Calculated properties

With DFT (r2SCAN), we obtain for Dy$_2$AuAl$_6$Si$_4$ [R$\bar{3}$m] an average interband ε₂ between 800 and 2500 nm of 16.
With DFT (r2SCAN), we obtain for Rh$_2$Ga$_3$ [I4/mmm] an average interband ε₂ between 800 and 2500 nm of 31.
Calculations on MnFeB$_2$ [Pmn2$_1$] with DFT (r2SCAN) yield an average interband ε₂ between 800 and 2500 nm of 37.
With DFT (r2SCAN), we obtain for Hf$_3$P$_2$ [Pnma] an average interband ε₂ between 800 and 2500 nm of 32.